Computed values

Q: What does PBEsol give for AlCuNi2 in P4/mmm?
A: The elastic constant C13 is 163.9 GPa, the elastic constant C33 is 240.9 GPa, the elastic constant C44 is 142.7 GPa, the Poisson's ratio (Hill average) is 0.292, the longitudinal speed of sound in a polycrystal is 6.340 km/s and the transverse speed of sound in a polycrystal is 3.437 km/s.

Q: What does LDA give for AlAgSiO4 in I-4?
A: The elastic constant C13 is 82.45 GPa, the elastic constant C33 is 121.9 GPa, the elastic constant C44 is 30.57 GPa, the Poisson's ratio (Hill average) is 0.362, the longitudinal speed of sound in a polycrystal is 5.607 km/s and the transverse speed of sound in a polycrystal is 2.611 km/s.

Task: estimate the r2SCAN result for HgCdSe2 in P4/mmm.
Answer: elastic constant C13 51.50 GPa, elastic constant C33 103.0 GPa, elastic constant C44 24.86 GPa, Poisson's ratio (Hill average) 0.337, longitudinal speed of sound in a polycrystal 3.496 km/s and transverse speed of sound in a polycrystal 1.735 km/s

Q: What does PBEsol give for Ag2CuSn in P4/mmm?
A: The elastic constant C13 is 88.53 GPa, the elastic constant C33 is 142.3 GPa, the elastic constant C44 is 31.93 GPa, the Poisson's ratio (Hill average) is 0.377, the longitudinal speed of sound in a polycrystal is 3.876 km/s and the transverse speed of sound in a polycrystal is 1.722 km/s.

Q: What does PBEsol give for Ti2InGa in P4/mmm?
A: The elastic constant C13 is 79.46 GPa, the elastic constant C33 is 188.5 GPa, the elastic constant C44 is 93.34 GPa, the Poisson's ratio (Hill average) is 0.261, the longitudinal speed of sound in a polycrystal is 5.452 km/s and the transverse speed of sound in a polycrystal is 3.101 km/s.

Q: What does HSE06 give for AlCu2Ca in R-3m?
A: The elastic constant C13 is 16.99 GPa, the elastic constant C33 is 77.54 GPa, the elastic constant C44 is 17.56 GPa, the Poisson's ratio (Hill average) is 0.255, the longitudinal speed of sound in a polycrystal is 4.915 km/s and the transverse speed of sound in a polycrystal is 2.820 km/s.

Q: What does HSE06 give for NaIn4I5 in R-3m?
A: The elastic constant C13 is 12.15 GPa, the elastic constant C33 is 20.18 GPa, the elastic constant C44 is 10.18 GPa, the Poisson's ratio (Hill average) is 0.315, the longitudinal speed of sound in a polycrystal is 2.235 km/s and the transverse speed of sound in a polycrystal is 1.162 km/s.

Task: estimate the PBEsol result for LiNbO3-type magnesium titanium trioxide.
Answer: elastic constant C13 97.76 GPa, elastic constant C33 265.2 GPa, elastic constant C44 73.32 GPa, Poisson's ratio (Hill average) 0.289, longitudinal speed of sound in a polycrystal 8.487 km/s and transverse speed of sound in a polycrystal 4.626 km/s
In the lab, MgTiO3 (ilmenite structure, R-3) shows a longitudinal speed of sound of 8.38 km/s (polycrystal) and a transverse speed of sound of 4.49 km/s (polycrystal).

Q: What does PBEsol give for AlCd2AgTe4 in I-42m?
A: The elastic constant C13 is 38.95 GPa, the elastic constant C33 is 56.98 GPa, the elastic constant C44 is 21.41 GPa, the Poisson's ratio (Hill average) is 0.345, the longitudinal speed of sound in a polycrystal is 3.422 km/s and the transverse speed of sound in a polycrystal is 1.663 km/s.

Q: What does PBEsol give for ZnNi2Sc in P4/mmm?
A: The elastic constant C13 is 108.5 GPa, the elastic constant C33 is 211.9 GPa, the elastic constant C44 is 62.96 GPa and the Poisson's ratio (Hill average) is 0.347.

Task: estimate the r2SCAN result for Al3Cr4Hf in P4/mmm.
Answer: elastic constant C13 87.10 GPa, elastic constant C33 217.8 GPa, elastic constant C44 125.6 GPa, largest spin moment on one atom 2.886 μB, Poisson's ratio (Hill average) 0.200 and longitudinal speed of sound in a polycrystal 6.228 km/s

Task: estimate the PBEsol result for Fe5BGe2 in I4/mcm.
Answer: elastic constant C13 100.7 GPa, elastic constant C33 267.5 GPa, elastic constant C44 63.84 GPa, largest spin moment on one atom 1.996 μB, Poisson's ratio (Hill average) 0.300 and longitudinal speed of sound in a polycrystal 5.920 km/s